First-principles data

r2SCAN gives Nd3AgSiSe7 (No. 173) a heat of formation of -1.57 eV atom⁻¹. r2SCAN gives Li<sub>2</sub>S<sub>4</sub>SiZn (Pc) a heat of formation of -1.18 eV atom⁻¹.